Compound  Space group  System  Theory  Result
tetragonal LaCu₂O₄  I4₁/a, no. 88  V_O×, 28-atom simulation cell  BEEF-vdW  DOS within ~0.4 eV of EF 0.379 states/eV per atom; spin polarization near EF 7.91 %; total magnetic moment per cell 2.765 Bohr magnetons; largest local spin magnetic moment μ_spin 0.360 Bohr magnetons
La2Pt2Ge3  P21/m  -  rev-vdW-DF2  DOS within ~0.4 eV of EF 0.407 states/eV per atom